[PBEsol] orthorhombic Ba2CuO3 (Immm), Ru on the Cu site (Ru_Cu), sublattice concentration 1/5: substitution energy = 0.24 eV
[PET-OMat-S+D3(BJ) (machine-learned potential)] trigonal MgCd2S3 (P3m1), Al on the Cd site (Al_Cd) (site 4 of 4), sublattice concentration 1/12: substitution energy = -0.58 eV